Simulation summary

Task: estimate the LAK on r²SCAN geometries result for an O atom (bonded to 2 In, 1 Ga and 1 Zn; 2.91 Å from the defect) at an O vacancy (charge 0; the missing O was bonded to 3 In; nearest metals In at 1.7 Å, In at 1.8 Å, In at 2.1 Å, Zn at 3.1 Å and In at 3.2 Å) in amorphous InGaZnO4 (remark: such values missed their lab check; a learned potential made the glass).
Answer: ¹⁷O quadrupolar coupling constant C_Q 1.78 MHz